We ran TASK on r2SCAN geometries on As-doped ZnO (P63mc, 2.78% of Zn sites substituted, 1.2×10²¹ cm⁻³) (periodic array of neutral dopants, undoped r2SCAN lattice, site symmetry m, no SOC) (remark: not checked against measurements; another form is close in energy, and other methods may prefer it) and found that its E$_{F}$ − E$_{CBM}$ is 0.970 eV.
When InGaZnO$_{4}$ (R3m) containing 1.4×10²¹ cm⁻³ of P_Zn defects (11.1% of Zn sites) (non-SOC calculation, crystal with distinct Ga and Zn layers, ordered array of charge-neutral dopants, local symmetry C$_{s}$, undoped lattice constants from r2SCAN) is calculated with r²SCAN (remark: not checked against measurements; the host is distorted throughout the cell; another form is close in energy, and other methods may prefer it), the Fermi energy above the conduction band edge for jellium doping of the pure host to the same electron density is 1.344 eV.